When Pb3SnTi2O9 (space group Pmm2) (+3.6% biaxial strain in the (010) plane, other dimensions held) is calculated with PBE, the electron effective mass is 0.98 m_e.

We ran PBE+D3(BJ) on Li3NO4 (space group Pnma) and found that its electron effective mass is 1.83 m_e.

When CsAu3O2 (space group P-3m1) is calculated with r2SCAN, the electron effective mass is 1.02 m_e.

When MgZn2Te3 (space group Imm2) is calculated with LDA, the electron effective mass is 0.11 m_e.

We ran PBE on BaSr2Ti2SnO9 (space group P3m1) (+3% biaxial strain in (11-20), no Poisson relaxation) (remark: doubtful) and found that its electron effective mass is 1.55 m_e.

We ran GFN1-xTB (tight binding) on anatase titanium dioxide ((100) plane strained biaxially by -0.8%) (remark: doubtful) and found that its electron effective mass is 1.04 m_e. Experimentally, unstrained TiO2 (anatase, I41/amd) has an electron mass of 1 m_e (single crystal).

When Ga5Al3N8 (space group Cm) (-0.75% strain applied along the [001] axis) is calculated with PBEsol, the electron effective mass is 0.23 m_e.

When zinc indium selenide (ZnIn2Se4) (space group Ama2) is calculated with PBE+D3, the electron effective mass is 0.11 m_e.

We ran PBEsol on gamma-MgH2 (space group Pbcn) (+1% biaxial strain in the (001) plane) (remark: doubtful) and found that its electron effective mass is 0.41 m_e.

We ran PBE on InGaO3 (space group R3c) ((11-20) plane strained biaxially by -1.5%) and found that its electron effective mass is 0.17 m_e.

When Si3GeO8 (space group Pmmm) (+1% strain applied along the [100] axis) is calculated with r2SCAN, the electron effective mass is 0.44 m_e.

When Al3P2As (space group Imm2) is calculated with PBE+D2 (remark: doubtful), the electron effective mass is 0.32 m_e.

We ran r2SCAN on Mg2CdCaTe4 (space group Cm) and found that its electron effective mass is 0.21 m_e.

We ran MS2 on Ga5AlAs6 (space group P-4m2) (at 6 gigapascals) (remark: doubtful) and found that its electron effective mass is 0.31 m_e.

We ran PBE on Al3PAs2 (space group I-4m2) (remark: doubtful) and found that its electron effective mass is 0.33 m_e.

We ran LAK on SiGe5N8 (space group Pm) (+3% biaxial strain in (001), no Poisson relaxation) and found that its electron effective mass is 0.27 m_e.

When Ga3Al2P4As (space group Cm) (+3% strain applied along the [001] axis) is calculated with LDA (remark: doubtful), the electron effective mass is 0.35 m_e.

We ran PBE on AlInGa4N6 (space group Cm) and found that its electron effective mass is 0.16 m_e.

When YScInN3 (space group P3m1) (ε = -3% along [0001], all other strain components zero) is calculated with PBEsol, the electron effective mass is 0.47 m_e.

We ran WC on PbTi2GeO6 (space group P4mm) (remark: doubtful) and found that its electron effective mass is 1.07 m_e.

We ran LAK on SnGeO4 (space group P21/c) and found that its electron effective mass is 0.22 m_e.

When CsAuO (space group Cmcm) is calculated with PBEsol, the electron effective mass is 1.03 m_e.

When LaOBiS2 (space group P4/nmm) is calculated with PBE+D3(BJ), the electron effective mass is 0.26 m_e.

When BiSbSe3 (space group Cc) is calculated with mBJ, the electron effective mass is 0.48 m_e.